Computed values

## Ba₅La₃Se₈ in R3̄m
HSE06 results
bulk modulus in HSE06: 50 GPa
shear modulus in HSE06: 28 GPa
Young's modulus in HSE06: 71 GPa